Calculated properties

Formula & Symmetry & Case & Functional & Remark & Result \\
\hline
RuRhAl2 & Fm-3m & - & optB88-vdW & - & DOS within ~0.2 eV of E$_F$ 0.292 states/eV per atom; Fermi velocity averaged over the Fermi surface 8.070 10⁵ m/s \\
CrIr3 & Pm-3m & +1.5% biaxial strain in the (110) plane & LDA (VWN) & - & DOS within ~0.2 eV of E$_F$ 0.777 states/eV per atom; Fermi velocity averaged over the Fermi surface 5.272 10⁵ m/s; spin polarisation near the Fermi level 40.50 %; maximum local spin moment 1.568 Bohr magnetons \\
Ta-Ti-W compound TaTiW$_6$ & Cmmm & - & HSE06 & - & DOS within ~0.2 eV of E$_F$ 0.579 states/eV per atom \\
MAX-phase V$_2$GaC & - & - & LAK & - & DOS within ~0.2 eV of E$_F$ 0.585 states/eV per atom; energy relative to the R3m phase -12.59 meV per atom \\
Y-Ta-Ni compound YTa$_2$Ni$_2$ & I4/mmm & - & PBEsol & - & DOS within ~0.2 eV of E$_F$ 1.362 states/eV per atom \\
nickel gallium arsenide (Ni$_4$GaAs$_3$) & P-6m2 & - & r2SCAN & - & DOS within ~0.2 eV of E$_F$ 0.532 states/eV per atom \\
Au-Ag-Zn compound AuAg$_2$Zn & I4/mmm & keeping the AuCu$_2$Zn lattice & rev-vdW-DF2 & - & DOS within ~0.2 eV of E$_F$ 0.245 states/eV per atom; Fermi velocity averaged over the Fermi surface 13.43 10⁵ m/s \\
Bi2O2Te & I4/mmm & +1.6% biaxial strain in the (001) plane & LDA & - & DOS within ~0.2 eV of E$_F$ 0.069 states/eV per atom \\
Hf-In compound Hf$_5$In & P-62m & - & optB86b-vdW & - & DOS within ~0.2 eV of E$_F$ 0.677 states/eV per atom \\
Ta-Ru-In compound TaRu$_2$In & Fm-3m & - & LDA & - & DOS within ~0.2 eV of E$_F$ 0.167 states/eV per atom; Fermi velocity averaged over the Fermi surface 2.975 10⁵ m/s \\
Cu-Cd compound CuCd & Pnma & - & rev-vdW-DF2 & doubtful & DOS within ~0.2 eV of E$_F$ 0.282 states/eV per atom \\
sodium lead antimonide (NaPbSb) & P4/nmm & - & r2SCAN & - & DOS within ~0.2 eV of E$_F$ 0.150 states/eV per atom \\
CuGePSe & R3m & - & PBEsol & - & DOS within ~0.2 eV of E$_F$ 0.179 states/eV per atom; Fermi velocity averaged over the Fermi surface 4.162 10⁵ m/s \\
Sc-Cu-Cd compound ScCu$_4$Cd & F-43m & keeping the ScCu$_4$In lattice & MS2 & - & DOS within ~0.2 eV of E$_F$ 0.489 states/eV per atom \\
Ta-W-Mo compound TaW$_2$Mo & Immm & at p = 8 GPa & HSE06 & - & DOS within ~0.2 eV of E$_F$ 0.309 states/eV per atom; Fermi velocity averaged over the Fermi surface 8.839 10⁵ m/s \\
Mo3Rh & P63/mmc & - & OFR2 & - & DOS within ~0.2 eV of E$_F$ 1.180 states/eV per atom \\